First-principles data

compound  space group  case  functional  remark  isotropic ⁷³Ge hyperfine coupling a [MHz]  axial ⁷³Ge hyperfine coupling b (A∥ = a + 2b) [MHz]
Ge  -  Si_{Ge}-N_{Ge} associate, at the measured lattice, charge 0, spin 1/2, about Cs symmetry, nucleus: Ge with 4 Ge at 2.45 Å, 4.0 Å from the atom with the most spin  DD-PBE0 on HSE06 geometries  the isotropic part lacks core polarization  -14.8  -1.94
rutile GeO2  P42/mnm  Ni on Ge's site, charge -2, spin 1, about D2h symmetry, nucleus: Ge with 6 O at 1.80 to 1.93 Å, 3.43 Å from the atom with the most spin, mean of 4 alike  HSE06  the isotropic part lacks core polarization  -1.97  -0.11
zincblende Si0.5Ge0.5  -  Ag_{Si} defect, an ordered alloy, charge 0, spin 1/2, about Cs symmetry, nucleus: Ge with 3 Si at 2.35 to 2.40 Å and 1 Ag at 2.51 Å, 4.02 Å from the atom with the most spin  DD-PBE0 on HSE06 geometries  not the lowest state that a search found; not HSE06's ground state; may be spin-contaminated; sensitive to the k-mesh; rough, as it's sensitive to the k-mesh; the isotropic part lacks core polarization  34.8  9.61